crystal & space group & method & average nearest-neighbor distance around Zr (CN = 10) [Å] \\
\hline
Zr$_2$TiPt$_2$NiGe$_3$ & Imm2 & HSE06 hybrid DFT & 2.858 \\